1. Sc4NiIr2 (R-3m): r²SCAN optical reflectivity R at 450 nm 37 %, optical reflectivity R at 550 nm 44 %, optical reflectivity R at 633 nm 55 %, optical reflectivity R at 650 nm 56 %
2. MgCrBO4 (Pnma): r²SCAN+U shifted to the HSE06 gap n (E ∥ a, λ = 589 nm) 1.82, real part of the refractive index for E ∥ b at 589 nm 1.89, refractive index nc at 589 nm 1.90
3. SrYIn (P4/nmm): r²SCAN net magnetic moment μ 0.00 μB per atom
4. TaOsSb (F-43m): r²SCAN E(VB) − E(VB−1) 0.00 eV